DFT results

Sb2Te3 [R-3m], tetradymite structure, in tension along [2-1-10], other stresses relaxed / r²SCAN+rVV10 (remark: past the first instability in r2SCAN+rVV10; on a coarse k-mesh that may miss the band edges) / E_g at the r2SCAN+rVV10 peak stress 0.00 eV
gallium zinc oxide (amorphous, 1 Ga per 5 Zn), O atom (bonded to 1 Ga and 2 Zn at 1.79 to 2.00 Å), defect-free, quenched sample 4 / r²SCAN with semicore states (remark: such values missed their lab check; a learned potential made the glass) / ¹⁷O quadrupole coupling constant (C_Q) 5.17 MHz